Calculated properties

[harmonic transition-state theory on RPBE//rev-vdW-DF2] the reaction Ti(N(CH3)2)4* → Ti(N(CH3)2)3* + N(CH3)2* on Si-terminated C49-TiSi2(021) (axes a < c < b): log10(k_rev/s⁻¹) at 300 °C, per site at unit coverages = 0.7, log10 of the reactive uptake coefficient per gas-surface collision at T = 300 °C = -20.7
[harmonic transition-state theory on RPBE//rev-vdW-DF2] SiH3OC(CH3)(CHC(CH3)(O))(ads) → acac(ads) + SiH3(ads) on CoSi(100) (Co/Si-terminated), acac: acetylacetonate (remark: it probably has a faster way to split): log10(k_rev/s⁻¹) at 300 °C, per site at unit coverages = 3.5, log10 of the reactive uptake coefficient per gas-surface collision at T = 300 °C = -8.0
[harmonic transition-state theory on RPBE//rev-vdW-DF2] the reaction SiHSiH* → 2 SiH* on Ru(10-15): log10(k_rev/s⁻¹) at 300 °C, per site at unit coverages = 4.0
[harmonic transition-state theory on RPBE//rev-vdW-DF2] CH3CH2CH3* -> CH3CH2CH2* + H* on RhSi(011) with the MnP structure, Si-terminated, in the b < a < c setting: log10(k_rev/s⁻¹) at 300 °C, per site at unit coverages = 0.7, log10 of the reactive uptake coefficient per gas-surface collision at T = 300 °C = -16.2
[harmonic transition-state theory on r²SCAN+rVV10//rev-vdW-DF2] surface reaction SiH4_ads → SiH3_ads + H_ads on Mo(110) with 8.9 × 10¹⁴ cm⁻² of preadsorbed Cl, surface cell area 1.12 nm² (remark: the same calculation in rev-vdW-DF2 missed its lab check on clean surfaces' barriers; the layer rearranges into a higher form than its reference, and a lower one may exist; the barrier may be far too high, as the top wasn't joined to the reactant; getting through the layer probably has a higher barrier; no saddle, as the path falls straight to the products): log10(k_rev/s⁻¹) at 300 °C, per site at unit coverages = 10.4, common logarithm of the reaction probability per surface collision from the gas phase at 300 °C, layer blocking not included = -3.4
[harmonic transition-state theory on rev-vdW-DF2] reaction MoO2Cl2* + SiH3* → MoO2Cl* + SiH3Cl* on the Si-terminated tetragonal MoSi2(112) surface (remark: this method missed its lab check on barriers; the surface itself rearranges; only an estimate, as no saddle converged): log10(k_rev/s⁻¹) at 300 °C, per site at unit coverages = -14.6
[harmonic transition-state theory on r²SCAN+rVV10//rev-vdW-DF2] elementary step *BO → *B + *O on the Al-terminated (110) surface of Al3Ti (remark: the same calculation in rev-vdW-DF2 missed its lab check on barriers; the surface itself rearranges): log10(k_rev/s⁻¹) at 300 °C, per site at unit coverages = 4.1
[harmonic transition-state theory on r²SCAN+rVV10//rev-vdW-DF2] reaction CoH(tmeda)Cl* + H* → Co(tmeda)Cl* + H2* on Al/Co-terminated CoAl(110), tmeda: tetramethylethylenediamine (remark: the same calculation in rev-vdW-DF2 missed its lab check on barriers; the energy of spin polarization is rev-vdW-DF2's; may be too high, as its change with spin is borrowed; the slab's lower magnetic state isn't used): log10(k_rev/s⁻¹) at 300 °C, per site at unit coverages = 7.1
[harmonic transition-state theory on r²SCAN+rVV10//rev-vdW-DF2] the reaction CN* → C* + N* on Si-terminated tetragonal WSi2(112) (remark: the same calculation in rev-vdW-DF2 missed its lab check on barriers; the surface itself rearranges; a much lower path may exist): log10(k_rev/s⁻¹) at 300 °C, per site at unit coverages = -7.2
[harmonic transition-state theory on optB88-vdW//rev-vdW-DF2] TiI4(ads) + AlH3(ads) → AlH3I(ads) + TiI3(ads) on Al-terminated γ-TiAl(110) (remark: the same calculation in rev-vdW-DF2 missed its lab check on barriers; a bond is so stretched that an adsorbate may be little more than its pieces; only an estimate, as no saddle converged; further bonds break past the saddle): log10(k_rev/s⁻¹) at 300 °C, per site at unit coverages = -3.7
[harmonic transition-state theory on r²SCAN+rVV10//rev-vdW-DF2] dissociation of adsorbed AlHF2 into adsorbed AlF2 and H on the Al/Ir-terminated IrAl(110) surface (remark: the same calculation in rev-vdW-DF2 missed its lab check on barriers): log10(k_rev/s⁻¹) at 300 °C, per site at unit coverages = 11.8, log10 of the reactive uptake coefficient per gas-surface collision at T = 300 °C = 0.0
[harmonic transition-state theory on RPBE//rev-vdW-DF2] Si3H8* dissociation into SiH3SiH2SiH2* + H* on ScSi(010) (Sc/Si termination, c < a < b setting) (remark: the program warned about an electronic state; it probably has a faster way to split): log10(k_rev/s⁻¹) at 300 °C, per site at unit coverages = 7.0
[harmonic transition-state theory on RPBE//rev-vdW-DF2] dissociation of adsorbed N(CH3)3 into adsorbed CH3N(CH2)CH3 and H on Cu(111): log10(k_rev/s⁻¹) at 300 °C, per site at unit coverages = 10.5, log10 of the reactive uptake coefficient per gas-surface collision at T = 300 °C = -12.5
[harmonic transition-state theory on RPBE//rev-vdW-DF2] NbBr4(a) → NbBr3(a) + Br(a) on the Si-terminated (10-12) face of NbSi2 (remark: the surface itself rearranges): log10(k_rev/s⁻¹) at 300 °C, per site at unit coverages = 5.9
[harmonic transition-state theory on r²SCAN+rVV10//rev-vdW-DF2] dissociation of adsorbed CH3CH2C(O)CHCHCHCH into adsorbed CH3CHC(O)CHCHCHCH and H on Ni(111) (remark: the same calculation in rev-vdW-DF2 missed its lab check on barriers; close to its periodic image, so may depend on the cell's size): log10(k_rev/s⁻¹) at 300 °C, per site at unit coverages = 7.6
[harmonic transition-state theory on rev-vdW-DF2] CH3I(a) → CH3(a) + I(a) on the Si-terminated (10-12) face of TaSi2 (remark: this method missed its lab check on barriers; the surface itself rearranges): log10(k_rev/s⁻¹) at 300 °C, per site at unit coverages = -5.8
[harmonic transition-state theory on optB88-vdW//rev-vdW-DF2] decomposition of adsorbed Mo(CO)3 to adsorbed Mo(CO)2 and CO over the Mo/N-terminated (001) surface of β-Mo2N (remark: the same calculation in rev-vdW-DF2 missed its lab check on barriers; the surface itself rearranges; the saddle has no imaginary mode on a rigid slab): log10(k_rev/s⁻¹) at 300 °C, per site at unit coverages = 4.7
[harmonic transition-state theory on optB88-vdW//rev-vdW-DF2] dissociation of adsorbed CHNH2 into adsorbed CNH2 and an adsorbed H atom on Si-terminated PtSi(011) (axes b < a < c) (remark: the same calculation in rev-vdW-DF2 missed its lab check on barriers; the surface itself rearranges): log10(k_rev/s⁻¹) at 300 °C, per site at unit coverages = 2.0
[harmonic transition-state theory on rev-vdW-DF2] the reaction AlH(CH3)2Cl* → Al(CH3)2Cl* + H* on Al/Rh-terminated RhAl(110) (remark: this method missed its lab check on barriers): log10(k_rev/s⁻¹) at 300 °C, per site at unit coverages = 12.9
[harmonic transition-state theory on r²SCAN+rVV10//rev-vdW-DF2] SiCl3N(C(CH3)(NCH3))(CH3)* → Me-amd* + SiCl3* on the Ni/Si-terminated NiSi(111) surface, Me-amd: N,N'-dimethylacetamidinate (remark: the same calculation in rev-vdW-DF2 missed its lab check on barriers; only an estimate, as no saddle converged): log10(k_rev/s⁻¹) at 300 °C, per site at unit coverages = -7.2, log10 of the reactive uptake coefficient per gas-surface collision at T = 300 °C = -1.2
[harmonic transition-state theory on r²SCAN+rVV10//rev-vdW-DF2] iodine transfer from adsorbed TaI5 to the N-terminated ε-TaN(10-11) surface to form adsorbed TaI4 (remark: the same calculation in rev-vdW-DF2 missed its lab check on barriers; it probably has a faster way to split; no saddle, as the path falls straight to the products; a reactant or product has no intact minimum; further bonds break past the saddle): log10(k_rev/s⁻¹) at 300 °C, per site at unit coverages = -3.7
[harmonic transition-state theory on RPBE//rev-vdW-DF2] splitting of surface-bound O3 into surface-bound O2 and one oxygen adatom on iridium (111) precovered with methylcyclopentadienyl at an areal density of 1.2 nm⁻², surface cell area 1.61 nm² (remark: no saddle, as the path falls straight to the products): log10(k_rev/s⁻¹) at 300 °C, per site at unit coverages = -4.5, common logarithm of the reaction probability per surface collision from the gas phase at 300 °C, layer blocking not included = 0.0
[harmonic transition-state theory on r²SCAN+rVV10//rev-vdW-DF2] reaction of adsorbed Si3H8 with adsorbed Cl to form adsorbed SiH3SiH2SiH2 and adsorbed HCl on the Si-terminated (110) facet of Mo3Si (remark: the same calculation in rev-vdW-DF2 missed its lab check on barriers; an adsorbate has partly split): log10(k_rev/s⁻¹) at 300 °C, per site at unit coverages = 8.6
[harmonic transition-state theory on RPBE//rev-vdW-DF2] surface reaction Ta(C2H5)Cl4_ads → TaCl4_ads + C2H5_ads on Al3Ta(110), Al termination (remark: the program warned about an electronic state): log10(k_rev/s⁻¹) at 300 °C, per site at unit coverages = -0.7
[harmonic transition-state theory on r²SCAN+rVV10//rev-vdW-DF2] surface reaction Ti(CH3CH(CH3)OH)(NH2)(ads) → Ti(NH2)(ads) + CH3CH(CH3)OH(ads) on TiN(100) with mixed N/Ti termination (remark: the same calculation in rev-vdW-DF2 missed its lab check on barriers; only an estimate, as no saddle converged; a reactant or product has no intact minimum): log10(k_rev/s⁻¹) at 300 °C, per site at unit coverages = 10.2
[harmonic transition-state theory on optB88-vdW//rev-vdW-DF2] the reaction CN* → C* + N* on Rh(111) precovered with 6.0 N per nm², 1.01 nm² cell (remark: the same calculation in rev-vdW-DF2 missed its lab check on clean surfaces' barriers; the layer rearranges into a lower form than its reference; the layer has a lower arrangement that the search missed): log10(k_rev/s⁻¹) at 300 °C, per site at unit coverages = -0.3
[harmonic transition-state theory on rev-vdW-DF2] reaction H2* → 2 H* on Al-terminated θ-CuAl2(001) precovered with 15.7 Al per nm², surface cell area 1.46 nm² (remark: this method missed its lab check on clean surfaces' barriers; the surface itself rearranges): log10(k_rev/s⁻¹) at 300 °C, per site at unit coverages = 6.0, log10 of the reactive uptake coefficient per gas-surface collision at T = 300 °C = -6.9